Computed values

the reaction cyclo[CH(SiH2)CHCHCHCH]* → cyclo[CH(SiH)CHCHCHCH]* + H* on Si-terminated PtSi(011) (axes b < a < c)
functional: r2SCAN+rVV10//rev-vdW-DF2
remark: not checked against measurements
reaction energy (each species adsorbed separately): -0.34 eV

pristine Ru(0001), reaction RuO4 → RuO3* + O* at a full inhibitor layer of butyl(dimethylamino)dimethylsilane (bound by SiMe2(nBu)(NMe2) → SiC8H20N* + ½ H2; 1.9 per nm²), less one molecule per cell,, 1.57 nm² periodic slab model
functional: optB88-vdW//r2SCAN+rVV10
remark: not checked against measurements; its electronic state is in doubt
reaction energy (from the separated reactants to the adsorbed products): -4.92 eV